Relaxed structures from a DFT study of one impact of a neutral 50 eV Ar atom on bare TiN(100); on a line that passes 0.06 Å from N at the top and 1.98 Å from Ti 0.2 Å below the top

They can include metastable forms, forms that only their symmetry keeps from distorting, and reference structures, such as a clean host or a free molecule. Many lattices were held, and may come from another functional. Learned potentials proposed many of the starting structures, and made any amorphous part.

A slab after an impact (100 N and 100 Ti atoms), relaxed in r2SCAN with the first 40 atoms held:
200
Lattice="12.673 4.2243 0 -4.2243 12.673 0 0 0 22.5" pbc="T T F"
N 0 0 2
Ti 0 2.112 2
N 2.112 2.112 2
Ti 4.224 2.112 2
N 6.337 2.112 2
N 0 4.224 2
Ti 2.112 4.224 2
N 4.224 4.224 2
Ti 6.337 4.224 2
N 8.449 4.224 2
Ti 10.561 4.224 2
N -2.112 6.337 2
Ti 0 6.336 2
N 2.112 6.337 2
Ti 4.224 6.336 2
N 6.337 6.337 2
Ti 8.449 6.336 2
N 10.561 6.337 2
Ti -2.112 8.449 2
N 0 8.449 2
Ti 2.112 8.449 2
N 4.224 8.449 2
Ti 6.337 8.449 2
N 8.449 8.449 2
Ti 10.561 8.449 2
N -2.112 10.561 2
Ti 0 10.561 2
N 2.112 10.561 2
Ti 4.224 10.561 2
N 6.336 10.561 2
Ti 8.449 10.561 2
Ti -2.112 12.673 2
N 0 12.673 2
Ti 2.112 12.673 2
N 4.224 12.673 2
Ti 6.336 12.673 2
N 8.449 12.673 2
Ti 4.224 14.785 2
N 6.336 14.785 2
Ti 8.449 14.785 2
N 0.002 2.111 4.027
N 4.222 2.112 4.031
N 2.113 4.222 4.026
N 6.335 4.224 4.03
N 10.559 4.225 4.021
N 0.002 6.336 4.027
N 4.223 6.335 4.029
N 8.449 6.337 4.032
N 6.337 8.449 4.026
N 10.561 8.448 4.029
N -2.11 8.452 4.023
N 2.112 8.451 4.032
N -0.002 10.559 4.035
N 4.227 10.562 4.033
N 8.448 10.563 4.027
N -2.112 12.671 4.032
N 2.112 12.672 4.033
N 6.335 12.674 4.008
N 4.226 14.784 4.023
N 8.448 14.785 4.004
Ti 0.003 0 4.092
Ti 2.109 2.106 4.071
Ti 6.333 2.112 4.074
Ti -0.004 4.227 4.068
Ti 4.227 4.222 4.073
Ti 8.439 4.223 4.065
Ti -2.113 6.338 4.072
Ti 2.117 6.341 4.073
Ti 6.333 6.335 4.069
Ti 10.567 6.332 4.067
Ti 0.003 8.449 4.071
Ti 4.223 8.448 4.074
Ti 8.453 8.451 4.066
Ti -2.12 10.566 4.075
Ti 2.113 10.559 4.069
Ti 6.337 10.562 4.078
Ti 0.002 12.671 4.067
Ti 4.222 12.674 4.076
Ti 8.448 12.669 4.085
Ti 6.345 14.792 4.088
Ti 6.332 12.671 6.131
Ti 8.449 14.774 6.137
Ti -0.004 2.117 6.196
N 2.111 2.108 6.173
Ti 4.226 2.105 6.189
N 0.001 4.226 6.164
Ti 2.109 4.212 6.187
N 4.224 4.224 6.167
Ti 6.342 4.227 6.183
N 8.442 4.221 6.157
Ti 10.542 4.235 6.184
N 12.67 4.224 6.176
N -2.112 6.339 6.158
Ti 0 6.338 6.185
N 2.115 6.335 6.166
Ti 4.227 6.335 6.183
N 6.332 6.34 6.165
Ti 8.45 6.344 6.182
N 10.561 6.334 6.164
N 0.002 8.45 6.164
N 4.224 8.45 6.172
Ti 10.556 8.44 6.179
Ti -2.093 8.457 6.184
Ti 2.098 8.465 6.189
Ti 6.351 8.452 6.192
N 8.45 8.454 6.16
N -2.116 10.562 6.181
Ti 0.001 10.563 6.193
N 2.117 10.563 6.172
Ti 4.226 10.572 6.199
N 6.335 10.565 6.174
Ti 8.445 10.555 6.183
Ti -2.098 12.667 6.209
N 0.004 12.673 6.171
Ti 2.11 12.663 6.19
N 4.227 12.673 6.176
N 8.454 12.67 6.166
N 2.109 14.781 6.165
Ti 4.218 14.775 6.188
N 6.334 14.787 6.175
Ti 8.446 16.847 8.217
N -0.002 2.106 8.293
Ti 2.089 2.083 8.284
N 4.21 2.109 8.288
Ti 6.32 2.116 8.267
Ti 0.001 4.222 8.262
N 2.11 4.223 8.285
Ti 4.223 4.215 8.263
N 6.331 4.227 8.277
Ti 8.441 4.217 8.253
N 10.551 4.225 8.274
Ti -2.099 6.33 8.251
N 0.008 6.337 8.274
N 4.219 6.331 8.282
Ti 6.311 6.343 8.265
N 8.443 6.333 8.274
Ti 10.587 6.335 8.27
Ti 2.123 6.352 8.266
Ti 0.019 8.44 8.264
Ti 8.445 8.439 8.259
N 10.556 8.447 8.268
N -2.104 8.451 8.27
N 2.119 8.455 8.286
Ti 4.23 8.452 8.272
N 6.346 8.457 8.287
Ti 2.138 10.549 8.279
Ti -2.181 10.572 8.303
N -0.001 10.561 8.297
N 4.238 10.574 8.3
Ti 6.336 10.594 8.28
N 8.456 10.56 8.27
N -2.122 12.659 8.313
Ti -0.02 12.679 8.278
N 2.116 12.667 8.294
Ti 4.271 12.68 8.284
N 6.34 12.674 8.317
Ti 8.419 12.728 8.255
N 4.222 14.783 8.274
Ti 6.39 14.758 8.276
N 8.445 14.791 8.308
Ti -2.057 8.462 10.247
Ti 8.48 10.54 10.247
Ti 4.207 2.128 10.278
Ti -0.023 2.223 10.287
Ti 2.109 4.206 10.273
Ti 6.336 4.221 10.264
Ti 10.403 4.234 10.259
Ti 0.001 6.332 10.259
Ti 4.213 6.325 10.277
Ti 8.455 6.346 10.26
Ti 6.362 8.43 10.277
Ti 10.544 8.427 10.257
Ti 2.1 8.469 10.282
Ti 0.006 10.54 10.282
Ti 4.255 10.587 10.298
N 8.562 12.558 10.264
Ti -1.993 12.65 10.319
Ti 2.092 12.672 10.276
Ti 4.2 14.77 10.252
N 6.265 14.912 10.305
N 6.32 2.111 10.438
N 0.006 4.229 10.439
N 8.414 4.232 10.428
N -2.096 6.324 10.411
N 2.131 6.333 10.441
N 6.327 6.347 10.445
N 4.236 8.449 10.44
N 8.452 8.447 10.439
N 2.076 2.075 10.485
N 4.22 4.227 10.453
N 10.582 6.314 10.478
N 0.022 8.435 10.462
N -2.154 10.556 10.525
N 2.129 10.556 10.453
N 6.349 10.561 10.472
N 0.005 12.663 10.456
N 4.23 12.687 10.471
Ti 6.399 12.717 10.688
Ti 8.313 14.492 10.822
N 7.311 13.575 12.071
